Simulation summary

crystal, space group, functional, result
(10-11)-oriented MoBe3 surface, "R-3m, no. 166", r2SCAN, work function 4.81 eV
(001)-oriented Rb2In2As2O surface, "C2/m, no. 12", r2SCAN+rVV10, specific surface energy 0.28 J/m2
(01-12)-oriented Tm3MgIr4 surface, "R-3m, no. 166", r2SCAN, specific surface energy 1.97 J/m2
SmMnSi, "P4/nmm, no. 129", r2SCAN+rVV10, E_form -0.63 eV atom⁻¹